DFT results

r2SCAN predicts that monoclinic Ni₂PtCoSi₄ (Pm, No. 6) has an atomic volume of 12.6 Å^3/atom.

PBE predicts that trigonal WZrK₂Cl₆ (P3̄m1, No. 164) has a formation energy of -1.31 eV/atom.